Calculated properties

crystal, space group, case, method, mean IS (vs. CaSnO3 or SnO2) [mm/s]
Sr2MgIn3Sn4, "P-4m2, No. 115", 119Sn Mössbauer spectrum, r2SCAN meta-GGA, 2.19
Y7Ru6Sn23, "P-3m1, No. 164", 119Sn Mössbauer spectrum, r2SCAN meta-GGA, 2.11